r2SCAN gives a neutral Pt-on-Ni antisite (site 5 of 6) in Ni6 Pt5 [#1] (33 atoms/cell) a density of states within about 0.4 eV of the Fermi energy of 0.912 states/eV per atom, a spin polarization near EF of -56.78 %, a net spin magnetic moment per cell of 20.42 μ_B and a highest spin moment of any atom of 0.987 μ_B.
HSEsol+SOC gives the (110) surface plane of Al4 Nb1 Ru5 [#123] (8.6 Å thick) a calculated Eg of 0.00 eV.
r2SCAN gives a neutral H interstitial in Cu1 Ge1 Mn2 [#123] (32 atoms/cell) a maximum host-atom displacement Δr_max of 0.063 Å.
LDA gives the (010) surface plane of Ge4 Mo2 Si2 W1 [#42] (12.1 Å thick) an E_vac − EF of 4.72 eV.
CHGNet 0.3.0 (machine-learned potential) gives the (100) surface of Ti2TaRu3 [Cmmm] (8.7 Å film) a surface energy of 1.00 J/m^2.
r2SCAN+SOC predicts that the (001) surface of CrAl4 [I4/m] (10.3 Å film) has a net spin moment of 0.54 μB/atom.
PET-OMAD-S (machine-learned potential) gives Mg substituting for Ge (4-fold site) in Al6Ge5 [R-3c] (1 in 20) a substitutional energy of 1.34 eV.
LDA gives YCo4Sn6 [I-42m] a calculated Eg of 0.00 eV.
HSEsol gives the (110) surface plane of Ag1 Au3 Sc2 [#99] (5.0 Å thick) a calculated Eg of 0.00 eV.
HISS predicts that a free-standing 2D crystal of Hf3 Te2 [#139] (3 layers thick) has a calculated Eg of 0.00 eV.
OFR2 gives an Al substitutional on In (site 2 of 5) in Ag9 In5 [#156] (with 6.67% aluminum) a density of states within about 0.4 eV of the Fermi energy of 0.331 states/eV per atom.
PBEsol predicts that the (11-20) surface of TiNb3C2As2 [P3m1] (8.2 Å film) has a density of states within about 0.2 eV of the Fermi energy of 0.562 states/eV per atom.
SOGGA gives a neutral vacancy on the Pd sublattice (site 2 of 4) in Ag1 Pd8 Zn2 [#12] (33 atoms/cell) a density of states within about 0.4 eV of the Fermi energy of 0.872 states/eV per atom.
HSE06 predicts that the (100) surface of Ni5Ga2Sb [I4/mmm] (5.6 Å film) has a density of states within about 0.2 eV of the Fermi energy of 0.397 states/eV per atom.
PBEsol gives Au3 Sc4 Sn1 [#166] a density of states within about 0.2 eV of the Fermi energy of 0.870 states/eV per atom, a modulus of rigidity (Hill average) of 22.68 GPa, an E_VRH of 63.38 GPa, a second-order elastic constant C11 of 149.2 GPa, a second-order elastic constant C12 of 95.10 GPa and a second-order elastic constant C13 of 69.20 GPa.
r2SCAN gives a neutral vacancy on the Ag sublattice (16-fold site) in Ag5 Sr1 [#216] (Ag-rich case, periodic cell with 24 atoms) a formation energy of 0.56 eV.
r2SCAN predicts that a neutral vacancy on the N sublattice (next to 3 In, 2 Sc and 1 Y) in In2 N4 Sc1 Y1 [#10] (32 atoms/cell) (remark: doubtful) has a net spin magnetic moment per cell of 0.333 μ_B and a highest spin moment of any atom of 0.034 μ_B.
r2SCAN predicts that Al12 Mo1 Nb2 [#8] has a mean interatomic distance between molybdenum and its 10 nearest neighbouring atoms of 2.694 Å and a mean interatomic distance between niobium and its 10 nearest neighbouring atoms of 2.767 Å.
PET-OMAD-S (machine-learned potential) gives Cd substituting for Sc (15-fold site) in Sc5Si3 [P63/mcm] (1 in 20) a substitutional energy of 1.31 eV.
PET-OMat-S (machine-learned potential) gives Ag2CdGeSeTe3 [Ama2] a formation energy from the elements of -0.21 eV per atom.
r2SCAN gives a neutral Se-on-Sn antisite in a sheet of Pd5SnSe2 (32-atom cell) a distance between the outermost atomic planes of 6.907 Å, an average outward movement of the atoms coordinating the defect site of 0.017 Å and a maximum host-atom displacement Δr_max of 0.094 Å.
r2SCAN gives the neutral Cs self-interstitial in Ca1 Cs1 N3 O6 [#146] (44 atoms/cell) a maximum host-atom displacement Δr_max of 1.250 Å.
PBEsol+DMFT predicts that As1 Ca1 F1 Rh1 [#129] has a maximum long-time d-shell magnetic moment in the paramagnetic phase of 0.108 μ_B and a maximum instantaneous local moment of a d shell of 1.151 μ_B.
GW (G0W0 from r2SCAN) gives NaTl2BiI6 [R3] a calculated widest band gap in the vicinity of the Fermi level of 3.699 eV and a calculated HOMO-LUMO energy gap ΔEHL of 3.699 eV.